{"compound": "the reaction Mo(CH2CHCH2)Cp(CO)2* → Mo(CH2CHCH2)Cp(CO)* + CO* on Mo(110) precovered with 1.7 (Cp) per nm²", "system": "1.75 nm² cell", "method": "harmonic transition-state theory on optB88-vdW//rev-vdW-DF2", "remark": "the same calculation in rev-vdW-DF2 missed its lab check on clean surfaces' barriers; an adsorbed state may be short-lived; may be too fast, as any rise to the separated fragments isn't counted", "log10(k_1/s⁻¹), forward step, T = 200 °C": 7.9, "log10(k_1/s⁻¹), forward step, T = 300 °C": 8.7, "log10(k_1/s⁻¹), forward step, T = 400 °C": 9.3}
{"compound": "conversion of surface-bound Me-amd and N2H4 into surface-bound HMe-amd and NH2NH on ruthenium (10-15)", "system": "HMe-amd: N,N'-dimethylacetamidine, Me-amd: N,N'-dimethylacetamidinate", "method": "harmonic transition-state theory on rev-vdW-DF2", "remark": "this method missed its lab check on barriers", "log10 of the forward rate coefficient in s⁻¹ per surface site at 200 °C, for unit coverages of the reactants": 3.1, "log10 of the forward rate coefficient in s⁻¹ per surface site at 300 °C, for unit coverages of the reactants": 4.5, "log10 of the forward rate coefficient in s⁻¹ per surface site at 400 °C, for unit coverages of the reactants": 5.5, "base-10 logarithm of the per-site reverse rate constant in s⁻¹ at 300 °C and unit coverages": 5.2}